DFT results

HISS predicts that oxygen vacancy with incorporated hydrogen near the interface between amorphous Al2O3 and the amorphous SiO2 beneath it (5.2 Å deep in a-Al2O3, measured from interface 1) (remark: one site in one model; a metastable level in HSE06; the glass itself may hold the carrier; includes a wider rearrangement of the stack; its depth differs with its charge; the same calculation in HSE06 missed its lab check) has a transition level above valence band of amorphous Al2O3 (+1/0) of 6.20 eV.